C8H9NO6 [Pc, no. 7] by HSE → calculated smallest direct band-gap energy E_g,dir 4.06 eV, calculated band gap with SOC 4.06 eV
CsCuPdF5 [Imma] by r²SCAN → electron mass parallel to the c-axis 7.5 mₑ, electron effective mass along the b axis 16 mₑ, electron mass parallel to the a-axis 22 mₑ